Simulation summary

LDA run on ScAg2, (001) film, about 14 Å thick, with Au for the outermost Ag finished: DOS near E_F (about ±0.2 eV) = 0.712 states/eV per atom
r2SCAN run on FePd₂Ni₄(100) surface [C2/m], 8.5 Å film finished: DOS near E_F (about ±0.2 eV) = 0.957 states/eV per atom, spin polarisation in the vicinity of the Fermi level = -70.77 %, max. atomic spin moment m_s = 3.219 Bohr magnetons
WC run on CdHgTe2 [P-4m2], Sb substituting for Te, 1 in 16 (remark: doubtful: it includes the strain energy of another functional's geometry) finished: substitutional energy = 1.11 eV
PBE run on L12 Pd3Fe [Pm-3m], (111) surface, 11.2 Å film finished: work function = 4.94 eV
PBEsol run on Ru2HgSi [P4/mmm] finished: lattice parameter a = 2.917 Å, c-axis length = 6.780 Å, density = 12.40 g/cm³, mean distance to the closest neighbouring atom = 2.576 Å, min. internuclear distance = 2.469 Å
r2SCAN run on cubic magnesium germanide finished: lattice parameter a = 6.353 Å [measured: a = 6.38 Å (300 K)]
PBEsol run on GaBNSb [R3m], (11-20) surface, 3.5 Å film finished: mean distance to the closest neighbouring atom = 1.730 Å, film thickness t from the outermost nuclear positions = 2.644 Å, min. internuclear distance = 1.400 Å
rVV10 run on NbMoS₄ [Cm], 2D slab, 1 layer finished: computed VBM–CBM gap = 0.00 eV